r²SCAN run on Na2Ca2WO6 in #12 finished: computed smallest direct gap including spin–orbit coupling (SOC) = 3.87 eV
r²SCAN+rVV10 run on LiTl2PSe4 in #82 finished: computed smallest direct gap including spin–orbit coupling (SOC) = 1.74 eV
r²SCAN+rVV10 run on YInTe2 in #10 finished: computed smallest direct gap including spin–orbit coupling (SOC) = 1.07 eV
r²SCAN+rVV10 run on LiAu(IO3)4 in #2 finished: computed smallest direct gap including spin–orbit coupling (SOC) = 2.17 eV
r²SCAN+rVV10 run on Ag2BiAlSe4 in #31 finished: computed smallest direct gap including spin–orbit coupling (SOC) = 1.06 eV
r²SCAN+rVV10 run on C10H8Cl2HgN2S2 in #15 finished: computed smallest direct gap including spin–orbit coupling (SOC) = 3.59 eV
r²SCAN+rVV10 run on YSI in #59 finished: computed smallest direct gap including spin–orbit coupling (SOC) = 2.81 eV
r²SCAN run on Bi4PdO7 in #12 finished: computed smallest direct gap including spin–orbit coupling (SOC) = 0.74 eV